[HSE06 (partly with r²SCAN force constants) + T-matrix and Boltzmann transport] 4H-silicon carbide, Te atom occupying a C lattice site (Te_C), 4H phase, carbon k position, q = +2, 1×10²⁶ defects/m³, orientation-averaged, no scattering by free electrons or holes (remark: the same calculation in r2SCAN missed its lab check on dopants that give free carriers; the defect's scattering is probably a little low; from a small supercell, whose images affect the defect strongly): lattice thermal conductivity κ_L at 300 K including only the force-constant perturbation of the defect = 285 W/m-K
[r²SCAN + T-matrix and Boltzmann transport] wurtzite aluminum nitride, Y atom occupying an Al lattice site (Y_Al), neutral defects, 1 × 10²⁰ cm⁻³, directionally averaged (remark: this method missed its lab check): lattice thermal conductivity (T = 300 K, boundary mean free path Λ_b = 20 nm) = 29.0 W/m-K, lattice thermal conductivity (T = 300 K, boundary mean free path Λ_b = 100 nm) = 58.8 W/m-K, lattice thermal conductivity (T = 300 K, boundary mean free path Λ_b = 1000 nm) = 89.0 W/m-K
[PBEsol (partly with r²SCAN force constants) + T-matrix and Boltzmann transport] alpha-alumina, V_O, neutral defects, 1 × 10²⁰ cm⁻³, directionally averaged (remark: the same calculation in r2SCAN missed its lab check; a lower structure may have been missed; this charge state may not be the stable one): lattice thermal conductivity (T = 300 K, boundary mean free path Λ_b = 20 nm) = 11.7 W/m-K, lattice thermal conductivity (T = 300 K, boundary mean free path Λ_b = 100 nm) = 18.9 W/m-K, lattice thermal conductivity (T = 300 K, boundary mean free path Λ_b = 1000 nm) = 27.7 W/m-K
[HSE06 (partly with r²SCAN force constants) + T-matrix and Boltzmann transport] ZnInGaO₄ (indium gallium zinc oxide) [#160], Mg interstitial defect (Mgᵢ), ordered structure, +2 charge state, defect concentration 1×10²⁰ cm⁻³, electron-phonon scattering neglected (remark: the same calculation in r2SCAN missed its lab check on dopants that give free carriers; the defect's scattering is probably a little low; the real, disordered material conducts heat much less well): lattice thermal conductivity perpendicular to the c axis at 300 K = 21.6 W/m-K, κ_ph(300 K) along c = 16.9 W/m-K